With r2SCAN-D4//ωB97X-D3(BJ), we obtain for the gas-phase dissociation WEtCl5 → WEtCl4 + Cl (remark: not checked against measurements) a bond cleavage energy at 0 K of 2.20 eV. Calculations on the gas-phase dissociation GaMe2(dmae) → GaMe2 + dmae (dmae: 2-dimethylaminoethoxo) with r2SCAN-D4//ωB97X-D3(BJ) (remark: not checked against measurements) yield a bond cleavage energy at 0 K of 4.33 eV. Calculations on the gas-phase dissociation SiHF2Cl → SiHF2 + Cl with r2SCAN-D4//ωB97X-D3(BJ) (remark: not checked against measurements) yield a bond cleavage energy at 0 K of 4.91 eV. With PBE0-D3(BJ)//ωB97X-D3(BJ), we obtain for the gas-phase dissociation ZnMe(Me-amd) → ZnMe + Me-amd (Me-amd: N,N'-dimethylacetamidinato) (remark: not checked against measurements) a bond cleavage energy at 0 K of 3.52 eV. With r2SCAN-D4//ωB97X-D3(BJ), we obtain for the gas-phase dissociation SiBr(OMe)3 → SiBr(OMe)2 + OCH3 (remark: not checked against measurements) a bond cleavage energy at 0 K of 4.81 eV. Calculations on the gas-phase dissociation GeCl2(OiPr) → GeCl(OiPr) + Cl with ωB97M-V//ωB97X-D3(BJ) (remark: not checked against measurements) yield a bond cleavage energy at 0 K of 1.80 eV. With B2GP-PLYP-D3(BJ)//ωB97X-D3(BJ), we obtain for the gas-phase dissociation GeMe2F2 → GeMe2F + F (remark: not checked against measurements) a bond cleavage energy at 0 K of 5.72 eV. Calculations on F atom loss from gaseous AlF$_{2}$(NH$_{2}$) to form AlF(NH$_{2}$) with r2SCAN-D4//ωB97X-D3(BJ) (remark: not checked against measurements) yield a bond cleavage energy at 0 K of 6.63 eV.